Computed values

Q: What does DFT (r2SCAN) give for CdSe [No. 186] (wurtzite structure, in tension along [2-1-10], other stresses relaxed)?
A: The bond distance r_Cd–Se (bond with the largest elongation, ε_tensile = 12.5%) is 2.735 angstrom, the bond distance r_Cd–Se (bond with the largest elongation, ε_tensile = 15%) is 2.757 angstrom, the bond distance r_Cd–Se (bond with the largest elongation, ε_tensile = 17.5%) is 2.779 angstrom, the bond distance r_Cd–Se (bond with the largest elongation, ε_tensile = 20%) is 2.801 angstrom, the bond distance r_Cd–Se (bond with the largest elongation, ε_tensile = 21.4%) is 2.812 angstrom and the bond distance r_Cd–Se (bond with the largest elongation, ε_tensile = 22%) is 2.818 angstrom.